Calculated properties

triclinic K2GeSe3 [P-1, #2]; r²SCAN+rVV10; elastic constant C45: -0.2 GPa; elastic constant C46: -0.1 GPa; elastic constant C56: 0.1 GPa
orthorhombic AgSr2Te3 [Cmcm, #63]; r²SCAN+rVV10; ε2^inter(0.5 eV): 13; ε2^inter(0.75 eV): 13; ε2^inter(1 eV): 12; ε2^inter(1.25 eV): 6.3; ε2^inter(1.5 eV): 2.3; ε2^inter(2 eV): 0.77